We ran PW91 on VSb2 (space group I4/mcm) and found that its density of states N(E) averaged over approximately EF ± 0.2 eV is 0.820 states/eV per atom.
When Mo (space group Im-3m) is calculated with r2SCAN meta-GGA, the density of states N(E) averaged over approximately EF ± 0.2 eV is 0.564 states/eV per atom and the mean magnitude of the group velocity on the Fermi surface is 8.429 10⁵ m/s.
We ran r2SCAN meta-GGA on AgAl (space group P-3m1) (remark: doubtful) and found that its density of states N(E) averaged over approximately EF ± 0.2 eV is 0.235 states/eV per atom.
We ran DFT-LDA on AgAl3 (space group Cmmm) (lattice parameters set to CuAl3 values) and found that its density of states N(E) averaged over approximately EF ± 0.2 eV is 0.333 states/eV per atom.
We ran GGA-PBEsol on CsS2 (space group I4/mmm) and found that its density of states N(E) averaged over approximately EF ± 0.2 eV is 1.278 states/eV per atom, its mean magnitude of the group velocity on the Fermi surface is 2.272 10⁵ m/s, its ħω_p (directional average) is 2.584 eV, its bare in-plane plasma frequency ωp,ab is 1.820 eV, its unscreened plasma frequency along c is 3.662 eV and its ρ × λ (directional average) is 19.45 10⁻¹⁶ Ω m².
We ran rSCAN on CuAl3 (space group P4/mmm) and found that its density of states N(E) averaged over approximately EF ± 0.2 eV is 0.279 states/eV per atom and its mean magnitude of the group velocity on the Fermi surface is 10.78 10⁵ m/s.
When Pd2CuIn (space group P3m1) is calculated with r2SCAN meta-GGA, the density of states N(E) averaged over approximately EF ± 0.2 eV is 0.417 states/eV per atom, the mean magnitude of the group velocity on the Fermi surface is 6.183 10⁵ m/s, the ħω_p (directional average) is 5.633 eV, the bare in-plane plasma frequency ωp,ab is 5.861 eV, the unscreened plasma frequency along c is 5.147 eV and the ρ × λ (directional average) is 11.24 10⁻¹⁶ Ω m².
We ran DFT-LDA on cubic Laves phase Rh2La and found that its density of states N(E) averaged over approximately EF ± 0.2 eV is 0.462 states/eV per atom.